Computed values

Q: What does PET-OMat-S (machine-learned potential) give for Ba2CeMoS6 (P4/mmm)?
A: The formation enthalpy is -1.4 eV/atom.

Q: What does DFT (PBEsol) give for Ni3PdIn2 (#107)?
A: The formation enthalpy is -0.1 eV/atom.

Task: estimate the DFT (r2SCAN) result for Si6C5Ge (#156) (remark: doubtful: it includes the strain energy of another functional's geometry).
Answer: formation enthalpy -0.1 eV/atom

Q: What does WC give for hexagonal BaTiS3 (P63/mmc)?
A: The formation enthalpy is -1.9 eV/atom.

Q: What does PBE+U give for LiPbFeF6 (P-31c)?
A: The formation enthalpy is -2.8 eV/atom.

Task: estimate the DFT (PBE) result for TlKPb2I6 (#123).
Answer: formation enthalpy -0.9 eV/atom

Q: What does SevenNet-l3i5 (machine-learned potential) give for TeGeO4 (#65)?
A: The formation enthalpy is -1.1 eV/atom.

Task: estimate the DFT (PBE) result for SiSI2 (#12) (remark: doubtful: it includes the strain energy of another functional's geometry).
Answer: formation enthalpy 0.0 eV/atom

Q: What does SevenNet-0 (machine-learned potential) give for V6SnGe (Pm-3)?
A: The formation enthalpy is -0.2 eV/atom.

Q: What does DFT (PBEsol) give for CoNiIn (#156)?
A: The formation enthalpy is 0.1 eV/atom.

Q: What does DFT (PBEsol) give for Sn2GeSi3Sb8 (#6)?
A: The formation enthalpy is 0.2 eV/atom.

Q: What does DFT (PBEsol) give for GaBAsSb (#71)?
A: The formation enthalpy is 0.7 eV/atom.